Simulation summary

Crystal & System & Theory & Remark & Result \\
\hline
tetragonal VNi$_3$(101)/cubic gallium phosphide (110) stack & - & r2SCAN+rVV10 & - & minimum atom–atom distance between film and substrate 2.26 Å; interfacial dipole -0.20 eV \\
tungsten disilicide/silicon(001) contact, with segregated Al & - & DFT (r2SCAN) & - & areal energy density of the interface 1.65 J/m² \\
Sc$_{0.8}$Si$_{0.2}$O$_{1.6}$–silicon interface & - & dielectric-dependent PBE0 & a learned potential made the glass; this method failed its lab check & calculated energy gap of the insulator 6.486 eV \\
substitutional Ge on the Ga site at the InAs/GaSb(001) interface & 1.33×10¹⁴ per cm² & hybrid DFT (HSE06) & - & interface segregation energy with respect to a bulk-like site in GaSb -0.02 eV \\
dinickel silicide/InGaP$_2$(001) contact & - & DFT (r2SCAN) & - & areal energy density of the interface 1.24 J/m² \\
holmium/InGaAs$_2$(001) contact & - & DFT (r2SCAN) & - & areal energy density of the interface -3.35 J/m² \\
film of thallium(0001) on Ca-terminated calcium zirconate (010) & - & r2SCAN+rVV10 & - & interfacial distance 2.77 Å \\
Cmcm TiSi2(010) on Fddd RuGa2(010) & - & r2SCAN+rVV10 with HSE06 band edges & this method failed a lab check: a barrier's change between two metals on one substrate & n-type Schottky barrier height 0.59 eV; p-type Schottky barrier height 0.00 eV \\
bilayer with zirconium nitride bromide on top of BiClTe & - & r2SCAN+rVV10 & - & adhesion energy 11.82 meV/Å^2; interlayer distance 3.633 Å; interfacial dipole -0.064 eV \\
TiN(001) on Ta2Si(101) (CuAl2 structure) & - & r2SCAN+rVV10 & - & interface separation energy 3.02 J/m²; work of adhesion (lesser of the work of separation and twice the metal surface energy) 3.02 J/m²; contact angle 46 degrees; interfacial distance 2.00 Å \\
film of rhodium(001) on Mg-terminated potassium magnesium fluoride (001) & - & r2SCAN+rVV10 & this method failed a lab check: a work of adhesion's change between two substrates & interface separation energy 0.65 J/m²; work of adhesion (lesser of the work of separation and twice the metal surface energy) 0.65 J/m²; contact angle 142 degrees \\
bilayer with PtTeS on top of phosphorene & - & r2SCAN+rVV10 with HSE06 band edges & unreliable, as it has next to no gap; this method failed a lab check: barrier for holes & VBO (bottom layer − the top layer) 0.828 eV \\